A (0001)-oriented surface of ilmenite-type zinc metagermanate (R-3) was studied in r2SCAN, where its specific surface energy equals 0.62 J/m2.
Within r2SCAN, a (100)-oriented surface of Mg16NS15 (Fmm2) is found to have a specific surface energy of 0.67 J/m2.
A (130)-oriented surface of MgPtAl2 (Cmcm) was studied in r2SCAN, where its specific surface energy equals 1.22 J/m2.
Within r2SCAN, a (110)-oriented surface of Nd2Nb3Si4 (P21/c) is found to have a specific surface energy of 1.81 J/m2.
A (11-1)-oriented surface of Y6Bi17NbO36 (P1) was studied in r2SCAN (remark: perhaps lowered by a distortion), where its specific surface energy equals 0.59 J/m2.
A (11-23)-oriented surface of CdGa4Sb4S (R3m) was studied in r²SCAN+rVV10, where its specific surface energy equals 0.77 J/m2.
Within r2SCAN, a (10-12)-oriented surface of GdFe4B (P6/mmm) is found to have a specific surface energy of 2.30 J/m2.
A (112)-oriented surface of Cd5In2Te8 (I-4m2) was studied in r²SCAN+rVV10, where its specific surface energy equals 0.37 J/m2.
A (331)-oriented surface of fcc calcium metal (Fm-3m) was studied in r²SCAN+rVV10, where its specific surface energy equals 0.63 J/m2.
Within r²SCAN+rVV10, a (11-20)-oriented surface of Hg5SeS4 (P3m1) is found to have a specific surface energy of 0.26 J/m2.
Within r²SCAN+rVV10, a (510)-oriented surface of Zr3Si (P42/n) is found to have a specific surface energy of 2.15 J/m2.
Within r2SCAN, a (112)-oriented surface of ScCu2 (I4/mmm) is found to have a specific surface energy of 1.54 J/m2.
A (010)-oriented surface of MnFe2Ga3 (Cmmm) was studied in r2SCAN, where its specific surface energy equals 1.45 J/m2.
Within r2SCAN, the (104) surface of TbRh2Si2 (I4/mmm) is found to have a specific surface energy of 1.80 J/m2.
The (010) surface of La3Ni2Si3 (Cmcm) (no spin) was studied in r2SCAN, where its specific surface energy equals 0.60 J/m2.
A (100)-oriented surface of Ag2BeSnS4 (I-4) was studied in r2SCAN, where its specific surface energy equals 0.58 J/m2.